Computed values

tetragonal Ca3BN3(110) on top of monoclinic TaON(100) by r2SCAN+rVV10 with HSE06 band edges → hole barrier from Ca3BN3 into TaON 2.47 eV, electron barrier from TaON into Ca3BN3 0.681 eV
film of hexagonal Mg(0001) on cubic PrB6(111) by r2SCAN+rVV10 → W_sep 1.16 J/m^2, shortest film–substrate distance 2.40 Å, ΔΦ (Mg relative to PrB6) -0.141 eV